Computed values

DFT-PBE run on Li2SiO3 in Cmc21, -2.4% biaxial strain in the (100) plane, other dimensions held finished: ⟨ε∞⟩ = 2.743, mean long-wavelength refractive index = 1.656; vs expt.: unstrained Li2SiO3 (Cmc21): refractive index 1.604 (greatest principal value)